formula  space group  theory  shear modulus of elasticity [GPa]  Young's modulus [GPa]  measured
MgHgSe2  Pmn2_1, No. 31  r2SCAN+rVV10  15  40  -
Zr3CoC3  Pmmm, No. 47  PBEsol  134  332  -
CuSnO3  P-1, No. 2  r2SCAN+U  61  159  -
LiMn2O4  P4_332, No. 212  r2SCAN+U  68  172  LiMn2O4 (Fd-3m): Young's modulus 86.67 GPa (polycrystal, commercial cathode particles)
SbAs  R-3m, No. 166  r2SCAN+rVV10  29  71  -
Ta4Mo8Ga3AlB16  Pmmm  r2SCAN  132  341  -
CsRb2In6  Imma, No. 74  r2SCAN  10  26  -
Sc2Nb3V2Mn8  I-4  r2SCAN  68  157  -
tetragonal Ag2CdI4  I-42m, No. 121  r2SCAN+rVV10  5  14  -
K2VO(SO4)2  Cc, No. 9  r2SCAN+U+rVV10  21  54  -
Zr3Co3NiSn3  P3m1, No. 156  r2SCAN  76  192  -
Cu5FeSc2Ga3AlO13  P3m1, No. 156  r2SCAN+U  55  150  -